First-principles data

first intermediate in the aqueous cleavage of the Ge-Ge bond of Ge(OGeH3)2(GeH3)-GeH3 (a cluster model of germanium under its native oxide) by water, 3 further explicit waters, in pure water, associative path; at this point: adduct by ωB97M-V/SMD//B3LYP-D4 → Ge-Ge Wiberg bond order (bond to the leaving group) 0.92, central Ge atomic charge (IAO) 0.90 e, IAO charge on the leaving Ge 0.23 e
the intermediate in the aqueous oxidation of the Ge-Ge bond of Ge(GeH3)2(OH)-GeH3 (a cluster model of germanium) by H2O2 with NH3, 3 further explicit waters, etchant at 1 mol/L, its parts already together, multistep oxidation; at this point: adduct by ωB97M-V/SMD//B3LYP-D4 → Ge-Ge Wiberg bond order (bond to the leaving group) 0.95, central Ge atomic charge (IAO) 0.44 e, IAO charge on the leaving Ge 0.25 e
third transition state in the aqueous oxidation of the Ge-Ge bond of GeH(GeH3)(OH)-GeH3 (a cluster model of germanium) by H2SO5, 3 further explicit waters, etchant at 1 mol/L, its parts already together, multistep oxidation; at this point: 2 Ge-O bonds form, Ge-Ge breaks and O-O breaks by ωB97M-V/SMD//B3LYP-D4 (remark: probably too high, as this functional overestimates saddles with a long O-O bond) → Ge-Ge Wiberg bond order (bond to the leaving group) 0.71, central Ge atomic charge (IAO) 0.60 e, IAO charge on the leaving Ge 0.34 e, WBI of the forming Ge–O bond 0.05